According to r²SCAN+rVV10, cobalt (0001) [P6<sub>3</sub>/mmc] on magnesium oxide (100) [Fm-3m] (remark: this method failed a lab check: work of separation) has a work of separation W<sub>sep</sub> of 0.907 J/m2.
At the r²SCAN+rVV10 level, cadmium (10-11) [P6<sub>3</sub>/mmc] on aluminum antimonide (110) [F-43m] (remark: this method failed a lab check: work of separation) shows a work of separation W<sub>sep</sub> of 1.01 J/m2.
According to r²SCAN+rVV10, strontium titanate (110) [Pm-3m] on calcium orthostannate (101) [Pbam] has a work of separation W<sub>sep</sub> of 1.27 J/m2, a shortest film–substrate distance of 1.89 Å and an interfacial dipole of 1.24 eV.
According to r²SCAN+rVV10, magnesium (0001) [P6<sub>3</sub>/mmc] on NbGa<sub>3</sub> (001) [I4/mmm] has a work of separation W<sub>sep</sub> of 2.02 J/m2, a shortest film–substrate distance of 2.73 Å and a CPD of -0.577 eV.
According to r²SCAN+rVV10, Fm-3m BaF2(110) on F-43m GaSb(110) has a work of separation W<sub>sep</sub> of 0.531 J/m2, a shortest film–substrate distance of 1.99 Å and an interfacial dipole of -2.72 eV.
At the r²SCAN+rVV10 level, lithium chloride (100) [Fm-3m] on AlInP<sub>2</sub> (001) [P-4m2] [zincblende (100)] shows a work of separation W<sub>sep</sub> of 0.307 J/m2, a shortest film–substrate distance of 2.57 Å and an interfacial dipole of -0.225 eV.
According to r²SCAN+rVV10, Fm-3m LiI(100) on P6/mmm Li3N(10-10) has a work of separation W<sub>sep</sub> of 0.221 J/m2, a shortest film–substrate distance of 2.92 Å and an interfacial dipole of -0.142 eV.
According to r²SCAN+rVV10, cadmium cyanamide (01-12) [R-3m] on calcium oxide (100) [Fm-3m] has a work of separation W<sub>sep</sub> of 0.851 J/m2, a shortest film–substrate distance of 2.36 Å and an interfacial dipole of 1.23 eV.
At the r²SCAN+rVV10 level, Nb<sub>2</sub>AlC (0001) [P6<sub>3</sub>/mmc] on gallium nitride (10-10) [P6<sub>3</sub>mc] (remark: this method failed a lab check: work of separation) shows a work of separation W<sub>sep</sub> of 3.74 J/m2.
According to r²SCAN+rVV10, magnesium ditelluride (100) [Pa-3] on potassium tetrachloroplatinate (001) [P4/mmm] has a work of separation W<sub>sep</sub> of 0.211 J/m2, a shortest film–substrate distance of 3.50 Å and an interfacial dipole of 1.22 eV.
At the r²SCAN+rVV10 level, copper (110) [Fm-3m] on cesium hexafluorogermanate (110) [Fm-3m] (remark: this method failed a lab check: work of separation) shows a work of separation W<sub>sep</sub> of 0.375 J/m2.
At the r²SCAN+rVV10 level, platinum (100) [Fm-3m] on Hf<sub>3</sub>AlN (001) [Cmcm], fit 2 shows a work of separation W<sub>sep</sub> of 6.09 J/m2, a shortest film–substrate distance of 2.41 Å and a CPD of 1.82 eV.
At the r²SCAN+rVV10 level, R-3m Bi4Se3(0001) on R-3c InF3(01-12) (remark: this method failed a lab check: work of separation) shows a work of separation W<sub>sep</sub> of 0.294 J/m2.
According to r²SCAN+rVV10, I-42d CuGaSe2(101) on I-42m Cu2ZnGeSe4(101) has a work of separation W<sub>sep</sub> of 1.35 J/m2, a shortest film–substrate distance of 2.38 Å and an interfacial dipole of -0.374 eV.
At the r²SCAN+rVV10 level, silver bromide (100) [Fm-3m] on Ba<sub>2</sub>ZnO<sub>3</sub> (001) [C2/c] shows a work of separation W<sub>sep</sub> of 0.896 J/m2, a shortest film–substrate distance of 2.26 Å and an interfacial dipole of 1.91 eV.
At the r²SCAN+rVV10 level, magnesium sulfide (100) [Fm-3m] on indium fluoride (10-11) [R-3c], fit 2 shows a work of separation W<sub>sep</sub> of 1.01 J/m2, a shortest film–substrate distance of 1.91 Å and an interfacial dipole of -3.09 eV.
At the r²SCAN+rVV10 level, P21/m MoTe2(001) on P-3m1 MgI2(0001) (remark: this method failed a lab check: work of separation) shows a work of separation W<sub>sep</sub> of 0.219 J/m2.
At the r²SCAN+rVV10 level, tantalum hemicarbide (0001) [P-3m1] on aluminum nitride (11-20) [P6<sub>3</sub>mc], fit 4 (remark: this method failed a lab check: work of separation) shows a work of separation W<sub>sep</sub> of 2.79 J/m2.
At the r²SCAN+rVV10 level, lithium bromide (100) [Fm-3m] on cadmium diphosphide (100) [Pna2<sub>1</sub>] shows a work of separation W<sub>sep</sub> of 0.360 J/m2, a shortest film–substrate distance of 2.67 Å and an interfacial dipole of -0.0264 eV.
According to r²SCAN+rVV10, Fm-3m ZrN(100) on Fm-3m Cu(110), fit 4 has a work of separation W<sub>sep</sub> of 2.09 J/m2, a shortest film–substrate distance of 2.10 Å and a CPD of -2.40 eV.
At the r²SCAN+rVV10 level, calcium telluride (100) [Fm-3m] on strontium disulfide (100) [I4/mcm], fit 2 shows a work of separation W<sub>sep</sub> of 0.609 J/m2, a shortest film–substrate distance of 2.87 Å and an interfacial dipole of -0.246 eV.
At the r²SCAN+rVV10 level, P63/mmc Mg(0001) on P6/mmm MgB2(0001) shows a work of separation W<sub>sep</sub> of 3.72 J/m2, a shortest film–substrate distance of 2.35 Å and a CPD of -1.70 eV.
According to r²SCAN+rVV10, magnesium iodide (0001) [P-3m1] on scandium oxysulfide (0001) [P6<sub>3</sub>/mmc] has a work of separation W<sub>sep</sub> of 0.236 J/m2, a shortest film–substrate distance of 3.36 Å and an interfacial dipole of -0.206 eV.
At the r²SCAN+rVV10 level, Nb<sub>2</sub>B<sub>3</sub> (010) [Cmcm] on gallium oxide (01-12) [R-3c] (remark: this method failed a lab check: work of separation) shows a work of separation W<sub>sep</sub> of 2.81 J/m2.